DFT results

GaSeBr (space group P3m1) by derived from a calculation of effective masses (r²SCAN on HSE06+D3's structure, without spin-orbit coupling) => r2SCAN mean in-plane electron effective mass m_e* 0.16 m_0
CdSrSbBr (space group P-3m1) by derived from a calculation of effective masses (r²SCAN on HSE06+D3's structure, without spin-orbit coupling) => r2SCAN mean in-plane electron effective mass m_e* 0.10 m_0
Cd5S4Br2 (space group P-4m2) by derived from a calculation of effective masses (r²SCAN on HSE06+D3's structure, without spin-orbit coupling) => r2SCAN mean in-plane electron effective mass m_e* 0.21 m_0
HgPbI4 (space group C2/m) by DFT-r2SCAN => r2SCAN mean in-plane electron effective mass m_e* 0.38 m_0